1. Li2HgSiO4 (Pmn21): HSE06 magnetic moment 0.00 μB/atom
2. V₂MnAg₂O₇ (P-42₁m): r2SCAN+U magnetic moment 0.00 μB/atom
3. LiSrSb (Pnma): r2SCAN+rVV10 magnetic moment 0.00 μB/atom
4. VWO5 (P4/n): r2SCAN+U+rVV10 magnetic moment 0.00 μB/atom
5. CoSc₆Sb₂ (P-62m): r²SCAN magnetic moment 0.37 μB/atom
6. PbBi2Nb2O9 (I4/mmm): HSE06 magnetic moment 0.00 μB/atom
7. Mg₂SrO₃ (Immm): r2SCAN0 magnetic moment 0.00 μB/atom
8. GaCd₂AgTe₄ (I-42m): r2SCAN+rVV10 magnetic moment 0.00 μB/atom
9. AlCa₃Sb₃ (Pnma): r²SCAN magnetic moment 0.00 μB/atom
10. RuSb (Pnma): PBEsol magnetic moment 0.00 μB/atom
11. NiTi₂Si₂ (Immm): r²SCAN magnetic moment 0.00 μB/atom
12. wolframite-type NbScO₄ (P2/c): r2SCAN+rVV10 magnetic moment 0.00 μB/atom